Simulation summary

DFT (r2SCAN) gives BiTaN2S (P-6m2, no. 187) an electronic density of states near the Fermi level (within about 0.4 eV) of 0.123 states/eV per atom.
DFT (PBEsol) predicts that a neutral N vacancy defect in cubic zirconium nitride (54 atoms per supercell) has an electronic density of states near the Fermi level (within about 0.4 eV) of 0.340 states/eV per atom.
DFT (PBEsol) predicts that a neutral C vacancy defect (next to 6 Mo) in WMo2C3 (P-6m2, no. 187) (24 atoms per supercell) has an electronic density of states near the Fermi level (within about 0.4 eV) of 0.351 states/eV per atom.
DFT (PBE) gives ordered Ge0.25Si0.75 (R-3, no. 148) an electronic density of states near the Fermi level (within about 0.4 eV) of 0.129 states/eV per atom.
DFT (PBEsol) gives YZrB4 (Immm) an electronic density of states near the Fermi level (within about 0.4 eV) of 0.217 states/eV per atom.
rev-vdW-DF2 gives NbWSe4 (P-6m2) an electronic density of states near the Fermi level (within about 0.4 eV) of 0.409 states/eV per atom.
GFN1-xTB (tight binding) predicts that TaMo3S8 (Imm2) has an electronic density of states near the Fermi level (within about 0.4 eV) of 0.295 states/eV per atom, a Hill-averaged shear modulus GH of 25.55 GPa and an E_VRH of 66.53 GPa.
DFT (PBE) gives a neutral N vacancy defect in titanium nitride (TiN) (32 atoms per supercell) (remark: doubtful: the k-mesh, or the interpolation on it, may be too coarse) an electronic density of states near the Fermi level (within about 0.4 eV) of 0.410 states/eV per atom.
DFT (r2SCAN) predicts that neutral antisite Pd on the Ge sublattice (next to 3 Ir, 1 Ni and 5 Pd) in IrPd2NiGe2 (P21/m, no. 11) (24 atoms per supercell) has an electronic density of states near the Fermi level (within about 0.4 eV) of 0.513 states/eV per atom.
DFT (PBEsol) gives a neutral Zn vacancy defect in Mg6Zn2BN (P4/mmm, no. 123) (40 atoms per supercell) an electronic density of states near the Fermi level (within about 0.4 eV) of 0.364 states/eV per atom.
DFT (PBE) gives Pt3PdSb8 (R-3, no. 148) an electronic density of states near the Fermi level (within about 0.4 eV) of 0.254 states/eV per atom.
DFT (r2SCAN) gives CaLaSn (P63/mmc) an electronic density of states near the Fermi level (within about 0.4 eV) of 0.657 states/eV per atom.